Simulation summary

Formula & System & Functional & Remark & Result \\
\hline
bare (0001) facet of β-phase Si$_3$N$_4$ & band of the C-H stretch of CH2 bonded to C and N (the highest in wavenumber of 3 such; 2 modes per cell) at the reacting site after the step Hf(NEtMe)4 → Hf(NEtMe)3* + NEtMe*, 1.5 nm² cell & r2SCAN+rVV10 & the product may have lower forms & mean bond distance of the stretching bonds 1.089 Å; Cartesian interatomic force constant along the bond 30.4 eV/Å² \\
otherwise H-covered Si(001)-2×1 & band of the B-Cl stretch of Cl bonded to B (mixed with the Si-B stretch of B bonded to two Cl and Si; one mode per cell) at the reacting site after the step BCl3(g) → BCl2* + Cl* (at the two atoms of one dimer (bare Si and bare Si)), 2.4 nm² cell & rev-vdW-DF2 & the product may have lower forms & mean bond distance of the stretching bonds 1.759 Å \\
hydroxylated α-Al2O3(0001), with 15.3 bridging OH per nm² & band of the O-H stretch of weakly hydrogen-bonded OH bonded to two Al (mixed with the O-H stretch of hydrogen-bonded OH bonded to two Al; one mode per cell) at the reacting site after the step O-H* + SiMe3Cl → O-SiMe3* + HCl, 1.4 nm² cell & PBEsol & the product may have lower forms & mean bond distance of the stretching bonds 0.970 Å \\
bare m-HfO$_2$($\bar{1}$11) & band of the antisymmetric C-H stretch of CH3 bonded to N (the lower in wavenumber of 2 such; one mode per cell) at the reacting site after the step SiMe3(NMe2) → SiMe3* + NMe2*, 1.3 nm² cell & r2SCAN+rVV10 & the product may have lower forms & mean bond distance of the stretching bonds 1.099 Å; Cartesian interatomic force constant along the bond 27.9 eV/Å² \\
α-cristobalite SiO2(101) with 4.9 single silanols per nm² & band of the antisymmetric Mo-Cl stretch of Cl bonded to Mo (one mode per cell) at the reacting site before the step O-MoCl4* + H2O → O-MoCl3(OH)* + HCl (earlier: MoCl5 binds at O-H and loses Cl as HCl), 1.6 nm² cell & r2SCAN+rVV10 & - & mean bond distance of the stretching bonds 2.246 Å; Cartesian interatomic force constant along the bond 14.7 eV/Å² \\
Ge(110) surface with all other sites capped by H & band of the Ge-H stretch of GeH bonded to three Ge (one mode per cell) at the reacting site before the step SiH3CH3(g) → SiH2CH3* + H* (at two bonded surface atoms (bare Ge and bare Ge)), 1.4 nm² cell & r2SCAN+rVV10 & - & mean bond distance of the stretching bonds 1.550 Å; Cartesian interatomic force constant along the bond 14.3 eV/Å² \\
GaN(0001) with NH$_2$ and NH$_3$ coadsorbed in a 3:1 ratio and occupying all top-layer Ga sites & band of the N-H stretch of hydrogen-bonded NH3 bonded to Ga (the 2nd highest in wavenumber of 3 such; 3 modes per cell), 1.0 nm² cell & PBEsol & the slab has an unscreened polarization field & mean bond distance of the stretching bonds 1.053 Å \\
H-passivated diamond(111) with a single H on each top-layer C & band of the C-H stretch of CH bonded to three C (5 modes per cell) at the reacting site before the step C-H* + MoO2Cl2 → C-MoO2Cl* + HCl, 0.9 nm² cell & rev-vdW-DF2 & - & mean bond distance of the stretching bonds 1.115 Å \\